Computed values

| Crystal | Symmetry | Case | experiment | Functional | Remark | Result |
|---|---|---|---|---|---|---|
| TiIrCoSi | No. 216 | Ge atom occupying a Si lattice site (Ge_Si), 1 in 8 | - | PBEsol+DMFT | not the ground state | highest long-lived on-site d-electron moment in the paramagnetic (PM) phase 1.357 μB; largest instantaneous d-shell magnetic moment 1.693 μB |
| Ga8Se3S5 | No. 156 | neutral S on the Se site (S_Se) (site 3 of 3), 48-atom cell | - | DD-r2SCANH | - | calculated widest gap in the density of states around EF 2.635 eV; calculated energy of the lowest unoccupied state relative to the highest occupied state 2.635 eV |
| Ga4SbP3 | No. 186 | - | - | hybrid DFT (HSE06) | - | formation energy referenced to the P63mc phases of GaP and GaSb 43.96 meV per atom |
| PtPd2Au | No. 12 | (11-20) face, 4.2 Å film | - | DFT-PBEsol | - | mean density of states in a window of roughly ±0.2 eV centred on EF 2.123 states/eV per atom |
| NbPdCu4 | No. 216 | Mo atom occupying a Nb lattice site (Mo_Nb), 1 in 4 | - | SOGGA | - | mean density of states in a window of roughly ±0.4 eV centred on EF 0.597 states/eV per atom |
| Ba2Y2Ge2O | I4/mmm | (100) surface, 4.6 Å film | - | r2SCAN+D3(BJ) | - | electron affinity χ 1.90 eV |
| GdRuO4 | No. 14 | - | - | MS-B86bl | not the ground state | mean density of states in a window of roughly ±0.4 eV centred on EF 0.505 states/eV per atom; spin polarization ratio near the Fermi energy 8.22 %; largest on-site spin moment 6.810 μB |
| Ga2GeSe | No. 122 | (110) face, 10.1 Å film | - | optB86b-vdW | - | ionization potential (IP) 4.92 eV |
| VO2 (vanadium dioxide) | No. 2 | (100) face, 13.8 Å film | - | hybrid DFT (HSE06) | - | ionization potential (IP) 5.31 eV |
| Yb5Si3 | No. 193 | (10-11) face, 9.5 Å film | - | hybrid DFT (HSE06) | - | work function Φ 2.68 eV |
| Sr2ZnNAs | No. 11 | (010) face, 4.0 Å film | - | DFT (r2SCAN) | - | surface energy σ 0.88 J/m2 |
| InAlBSb3 | No. 8 | (010) face, 8.3 Å film | - | DFT (r2SCAN) | - | ionization potential (IP) 4.84 eV |
| Zr2Pt2AlBi | No. 122 | - | - | PET-OMat-S+D3(BJ) (machine-learned potential) | - | frequency of the lowest Γ-point optical mode (negative values denote imaginary frequencies) 85.82 cm-1 |
| Fe4Co4PtNi | No. 38 | - | - | PET-OMat-S (machine-learned potential) | - | Hill shear modulus 55.28 GPa; Hill Young's modulus EH 147.2 GPa; VRH Poisson's ratio 0.332; longitudinal wave velocity of the polycrystalline aggregate 4.666 km s⁻¹; isotropic aggregate VS 2.341 km s⁻¹; Debye temperature from elastic constants 344.0 K |
| In2Al4PSb5 | P1 | neutral Al vacancy (site 4 of 4), 24-atom cell, from the pure elements | - | BEEF-vdW | doubtful: it includes the strain energy of another functional's geometry | formation energy 2.38 eV |
| V3SiC | No. 63 | (110) face, 8.6 Å film | - | hybrid DFT (HSE06) | - | calculated band gap 0.00 eV |
| CoFe2Se4 | No. 12 | (010) face, 5.2 Å film | - | BEEF-vdW | - | mean density of states in a window of roughly ±0.2 eV centred on EF 0.698 states/eV per atom; spin polarization ratio near the Fermi energy -28.67 %; largest on-site spin moment 2.061 μB |
| Y5Au2Sb | I4/mcm | Ag substituting for Au, 1 in 8 | - | BEEF-vdW | - | mean density of states in a window of roughly ±0.4 eV centred on EF 0.974 states/eV per atom |
| SnZnSe2 | No. 59 | neutral Zn monovacancy (V_Zn), 32-atom cell | - | DFT-PBEsol | - | calculated widest gap in the density of states around EF 0.614 eV; calculated energy of the lowest unoccupied state relative to the highest occupied state 0.000 eV |
| FeRh2Ge | - | film with its surfaces parallel to the (100) planes, about 8 Å thick (on the ordered crystal's own axes) | - | HSE12 | - | work function Φ 4.51 eV |
| CaRh2GeP | No. 107 | (100) face, 4.0 Å film | - | SevenNet-0 (machine-learned potential) | - | surface energy σ 1.13 J/m2 |
| TiCuAl4 | No. 139 | neutral N interstitial (N_i), 24-atom cell, from the pure elements | - | PET-OMat-S (machine-learned potential) | - | formation energy -1.38 eV |
| MgF2 (magnesium fluoride) | - | film with its surfaces parallel to the (110) planes, about 10 Å thick, with H for the outermost F | - | hybrid DFT (HSE06) | - | calculated minimum direct energy gap 6.174 eV |
| Ba3Ru2O7 | No. 139 | Cl atom occupying an O lattice site (Cl_O) (site 2 of 3), 14.3% Cl | - | DFT (r2SCAN) | - | a-axis length 4.060 angstrom; lattice constant c 25.05 angstrom; mean separation between the doped site and its nearest neighbour (NN) 3.211 angstrom; volume change per atom 19.55 % |
| Co2NiAl4 | No. 160 | (11-20) face, 4.1 Å film | - | DFT-PBEsol | - | work function Φ 4.19 eV |
| ScRuGa | No. 189 | - | - | rMS-RPBEl | - | mean density of states in a window of roughly ±0.4 eV centred on EF 0.517 states/eV per atom |
| NpS (neptunium monosulfide) | No. 225 | - | - | DFT-PBEsol | - | calculated band gap 0.00 eV |
| diamond-cubic germanium | - | - | a = 5.657 Å (fcc lattice), density 5.35 g/cm³ (diamond, 293 K) | DFT (r2SCAN) | - | a-axis length 5.677 angstrom; ρ 5.275 g/cc; mean NN distance 2.458 angstrom; average distance between Ge and its 4 nearest neighbours 2.458 angstrom |
| NbRh | No. 51 | Ti atom occupying a Nb lattice site (Ti_Nb) (site 2 of 2), 1 in 12 | - | SCAN+rVV10 | doubtful: the cells may differ in a second way, such as a distortion that only some of them made, so their differences needn't come from the stated change | mean density of states in a window of roughly ±0.4 eV centred on EF 0.651 states/eV per atom |
| SrMgGe | No. 62 | Sb atom occupying a Ge lattice site (Sb_Ge), 1 in 8 | - | optB86b-vdW | doubtful: it includes the strain energy of another functional's geometry | substitution energy -0.35 eV |
| RuP3 | P-1 | - | - | r2SCAN+D3(BJ) | - | calculated minimum direct energy gap 1.363 eV |
| HfZrTi2As2 | Cmcm | - | - | SCAN+rVV10 | - | mean density of states in a window of roughly ±0.4 eV centred on EF 0.530 states/eV per atom; formation energy referenced to the I4/mmm phases of ZrTiAs and HfTiAs 1.874 meV per atom |